| Formula | Space group | System | Method | Real part of the complex refractive index at 589 nm from HSE06 bands | Birefringence at 589 nm from the HSE06 band structure |
|---|---|---|---|---|---|
| α-TeO2 | P41212 | wavelength: 589 | HSE06 hybrid DFT | 2.22 | 0.105 |